DFT-PBEsol run on silver zinc phosphate (I-4), (100)-oriented surface, 5.1 Å film finished: surface energy = 0.54 J/m²
DFT-HSE06 run on Mg2LaAu4Zn (R-3m), (11-20)-oriented surface, 4.5 Å film (remark: doubtful: it includes the strain energy of another functional's geometry) finished: surface energy = 0.87 J/m²
r2SCAN+SOC run on Ir5Pt (P4/mmm), (110) surface, 7.7 Å film finished: surface energy = 2.92 J/m²
PET-OMat-S (machine-learned potential) run on ordered Cd0.2Hg0.8Se0.8Te0.2 (I-4m2), (100)-oriented surface, 8.8 Å film finished: surface energy = 0.13 J/m²
PET-OMat-S (machine-learned potential) run on RuRh4Pt4 (I4/mmm), (100)-oriented surface, 8.2 Å film finished: surface energy = 2.21 J/m²
DFT-PBEsol run on ordered PbSnS1.5Te0.5 (P-1), (100)-oriented surface, 20.7 Å film (remark: doubtful: the cells may differ in a second way, such as a distortion that only some of them made, so their differences needn't come from the stated change) finished: surface energy = 0.42 J/m²
DFT-r2SCAN run on Y2SnC (R-3m), (11-20)-oriented surface, 7.2 Å film finished: surface energy = 1.25 J/m²
DFT-r2SCAN run on LaAuS2 (C2/m), (010)-oriented surface, 11.5 Å film finished: surface energy = 0.54 J/m²
WC run on InAl2AsSb2 (Imm2), (010)-oriented surface, 12.9 Å film finished: surface energy = 0.64 J/m²
PET-OMat-S (machine-learned potential) run on Hf2N (Pnnm), (010) surface, 8.2 Å film finished: surface energy = 2.09 J/m²
r2SCAN+rVV10 run on Ni3AuSb8 (R-3), (0001)-oriented surface, 10.9 Å film finished: surface energy = 1.29 J/m²
optB88-vdW run on Sc6Au5Ga (Cmmm), (010)-oriented surface, 7.1 Å film (remark: doubtful: it includes the strain energy of another functional's geometry) finished: surface energy = 1.42 J/m²
DFT-HSE06 run on ScPtNiSn (F-43m), (110) surface, 6.8 Å film (remark: doubtful: it includes the strain energy of another functional's geometry) finished: surface energy = 1.24 J/m²
HISS+SOC run on Ga2AlAs3 (Cc), (010)-oriented surface, 10.4 Å film (remark: doubtful: it includes the strain energy of another functional's geometry) finished: surface energy = 0.70 J/m²
SevenNet-0 (machine-learned potential) run on Ga2V2O7 (C2/m), (110)-oriented surface, 4.9 Å film finished: surface energy = 0.48 J/m²
PET-MAD-S 1.6 (machine-learned potential) run on BaGeAs2 (I-42d), (110) surface, 13.2 Å film finished: surface energy = 0.46 J/m²
DFT-r2SCAN run on Zr2IrPtSi2 (Pmn21), (100) surface, 7.8 Å film finished: surface energy = 2.47 J/m²
DFT-HSE06 run on TaN (I41md), (110) surface, 5.1 Å film finished: surface energy = 3.27 J/m²
SevenNet-0 (machine-learned potential) run on Nb2Ni (I4/mcm), (100)-oriented surface, 6.2 Å film finished: surface energy = 2.28 J/m²
revTPSS run on lithium aluminum selenide (Pna2_1), (010)-oriented surface, 8.3 Å film (remark: doubtful: it includes the strain energy of another functional's geometry) finished: surface energy = 0.45 J/m²
r2SCAN+rVV10 run on CaCoNi2Ga4 (R-3m), (11-20)-oriented surface, 10.0 Å film finished: surface energy = 1.52 J/m²
DFT-r2SCAN run on In4GaNAs4 (I-4), (100)-oriented surface, 13.6 Å film finished: surface energy = 0.96 J/m²
DFT-HSE06 run on CoNi2Ga6 (P-3m1), (10-10)-oriented surface, 3.5 Å film (remark: doubtful: it includes the strain energy of another functional's geometry) finished: surface energy = 1.41 J/m²
PET-OMat-S (machine-learned potential) run on Pt6Pd5Ga (Immm), (001) surface, 5.8 Å film finished: surface energy = 1.68 J/m²